clean α-Al2O3(0001), Cl atom (in Cl3Hf; bonded to Hf) of the adsorbed product of the step HfCl4 → HfCl3* + Cl*, at a coverage of 0.73/nm² | HSE06 ΔSCF on r2SCAN+rVV10 geometries (remark: its lab check passed, but had no case like this; the product may have lower forms) | Cl 2p3/2 XPS binding energy referred to the vacuum level of the surface before adsorption and calibrated to a single measured peak: 203.42 eV
aminated monoclinic HfO2(001), with 3.8 bridging NH2 and 3.8 bridging OH per nm², Cl atom (in ClMoO2; bonded to Mo; accepting an H bond from N) of the adsorbed product of the step N-H* + MoO2Cl2 → N-MoO2Cl* + HCl, coverage 0.95 per nm² | PBEsol ΔSCF on r2SCAN+rVV10 geometries (remark: its lab check passed, but had no case like this; the surface is metastable, as it has a lower form; the product may have lower forms) | Cl 2p3/2 XPS binding energy referred to the vacuum level of the surface before adsorption and calibrated to a single measured peak: 202.97 eV
clean (110)-oriented GaAs surface, Cl atom (bonded to Hf; one of 2 alike) of intact adsorbed HfCl4, at a coverage of 0.74/nm² | HSE06 ΔSCF on r2SCAN+rVV10 geometries (remark: its lab check passed, but had no case like this) | Cl 2p3/2 XPS binding energy referred to the vacuum level of the surface before adsorption and calibrated to a single measured peak: 203.76 eV
low-cristobalite SiO2 (101) facet terminated by single silanols at 4.9/nm², Cl atom (bonded to Al; accepting an H bond from O; one of 2 alike) of intact adsorbed AlMeCl2, at a coverage of 0.61/nm² | PBEsol ΔSCF on r2SCAN+rVV10 geometries (remark: its lab check passed, but had no case like this) | Cl 2p3/2 XPS binding energy referred to the vacuum level of the surface before adsorption and calibrated to a single measured peak: 204.80 eV
pristine Ir(111), Cl atom (bonded to Al) of intact adsorbed AlMeCl2, at a coverage of 0.98/nm² | r2SCAN ΔSCF on r2SCAN+rVV10 geometries (remark: its lab check passed, but had no case like this) | Fermi-referenced Cl 2p3/2 XPS binding energy calibrated to a single measured peak: 198.28 eV
TaN(100) (cubic, clean, distorted), Cl atom (bonded to Ta of the surface; Cl-surface Ta 2.41 Å) of reacted Cl2 (split into 2 × Cl (on Ta)), at a coverage of 0.65/nm² | PBEsol ΔSCF on r2SCAN+rVV10 geometries (remark: its lab check passed, but had no case like this; the thin slab distorts; the surface is metastable, as it has a lower form; the slab is probably too thin, so it may be 0.4 eV off; other products may be lower) | Fermi-referenced Cl 2p3/2 XPS binding energy calibrated to a single measured peak: 198.47 eV
pristine Co(0001), Cl atom (bonded to Mo, and to 3 Co of the surface; one of 2 alike) of intact adsorbed MoCl5, at a coverage of 1.19/nm² | RPBE ΔSCF on r2SCAN+rVV10 geometries (remark: its lab check passed, but had no case like this; at best metastable, as a reacted form is lower) | Fermi-referenced Cl 2p3/2 XPS binding energy calibrated to a single measured peak: 199.00 eV
clean (10-10)-oriented AlN surface, Cl atom (in Cl3Si; bonded to Si; one of 2 alike) of reacted SiCl4 (split into Cl3Si (on Al and N) and Cl (on Al)), at a coverage of 1.08/nm² | PBEsol ΔSCF on r2SCAN+rVV10 geometries (remark: its lab check passed, but had no case like this; other products may be lower) | Cl 2p3/2 XPS binding energy referred to the vacuum level of the surface before adsorption and calibrated to a single measured peak: 204.89 eV